Calculated properties

When a vacancy of O in HfZrO4 [Pc] (polar orthorhombic phase, Hf and Zr in alternate (001) planes, charge +1, spin 1/2, on the O site with 1 Hf and 2 Zr at a mean 2.11 Å, about C1 symmetry, nucleus: Zr with 6 O at 2.01 to 2.25 Å, 3.94 Å from the atom with the most spin) is calculated with DD-PBE0 on HSE06 geometries (remark: the isotropic part lacks core polarization), the Zr-91 spin-dipolar hyperfine constant A_dip (A∥ = A_iso + 2A_dip) is -8.47 MHz.
When the As_O defect in m-zirconium dioxide (charge 0, spin 1/2, on the O site with 3 Zr at a mean 2.09 Å, about C1 symmetry, nucleus: Zr with 6 O at 2.07 to 2.29 Å and 1 As at 2.53 Å, 2.53 Å from the atom with the most spin) is calculated with PBEsol on HSE06 geometries (remark: this charge is never the stable one; the isotropic part lacks core polarization), the Zr-91 spin-dipolar hyperfine constant A_dip (A∥ = A_iso + 2A_dip) is -8.60 MHz.